Q: What does Boltzmann equation in r2SCAN give for Ga2Si2O7 in C2/c (temperature: 300, grain: 50)?
A: The direction-averaged lattice contribution to the thermal conductivity at room temperature from Boltzmann transport theory at the r2SCAN level is 12.80 W/(m K), the r2SCAN Boltzmann-equation mean phonon linewidth relative to frequency at room temperature is 1.23 %, the fractional contribution of intermode tunnelling to κph at room temperature from the phonon Boltzmann equation in r2SCAN is 3.02 % and the direction-averaged κL (r2SCAN, 300 K, 50 nm grains) is 5 W/(m K).

Q: What does Boltzmann equation in r2SCAN+rVV10 give for CdBe₄Te₅ in I-4, No. 82 (temperature: 300)?
A: The direction-averaged lattice contribution to the thermal conductivity at room temperature from Boltzmann transport theory at the r2SCAN level is 11.82 W/(m K), the vdW-corrected r2SCAN phonon thermal conductivity κph in the direction of poorest heat conduction at room temperature is 11.45 W/(m K), the maximum-to-minimum directional phonon thermal conductivity ratio at room temperature from vdW-corrected r²SCAN is 1.05, the mean phonon Γ/ω (r2SCAN+vdW, 300 K) is 0.6 % and the fractional contribution of intermode tunnelling to κph at room temperature from the phonon Boltzmann equation in r2SCAN is 0.70 %.